the second transition state in the aqueous oxidation of the Si-H bond of Si(SiH3)(OH)2-H (a cluster model of silicon) by H2O2 with HF (3 further explicit waters, etchant at 1 mol/L, its parts already together, multistep oxidation; at this point: H-O forms, Si-H breaks, O-O breaks and 2 H transfers) was studied in ωB97M-V/SMD//B3LYP-D4 (remark: probably too high, as this functional overestimates saddles with a long O-O bond), where its WBI(Si–H_leaving) equals 0.53, its q_IAO(central Si) equals 1.33 e and its leaving-hydrogen IAO charge equals -0.18 e.

the second transition state in the aqueous cleavage of the Si-H bond of Si(CH3)3-H (a cluster model of hydrogen-rich SiC or SiCO) by OH⁻ (3 further explicit waters, etchant at 1 mol/L, associative path; at this point: Si-H breaks) was studied in ωB97M-V/SMD//B3LYP-D4, where its WBI(Si–H_leaving) equals 0.21, its q_IAO(central Si) equals 1.47 e and its leaving-hydrogen IAO charge equals -0.47 e.

the second transition state in the aqueous oxidation of the Si-H bond of SiH-H on an edge of a ten-atom cage cut from silicon and capped with H, as on a (100) face (a cluster model of silicon) by H2O2 with F⁻ (3 further explicit waters, etchant at 1 mol/L, its parts already together, multistep oxidation; at this point: H-O forms, Si-H breaks, O-O breaks and H transfer) was studied in ωB97M-V/SMD//B3LYP-D4, where its WBI(Si–H_leaving) equals 0.66, its q_IAO(central Si) equals 0.58 e and its leaving-hydrogen IAO charge equals -0.11 e.

Within ωB97M-V/SMD//B3LYP-D4, the second transition state in the aqueous oxidation of the Si-H bond of Si-H at a corner of a ten-atom cage cut from silicon and capped with H, as on a (111) face (a cluster model of silicon) by H2O2 with NH3 (3 further explicit waters, etchant at 1 mol/L, its parts already together, multistep oxidation; at this point: H-O forms, Si-H breaks, O-O breaks and H transfer) (remark: probably too high, as this functional overestimates saddles with a long O-O bond) is found to have a WBI(Si–H_leaving) of 0.59, a q_IAO(central Si) of 0.42 e and a leaving-hydrogen IAO charge of -0.08 e.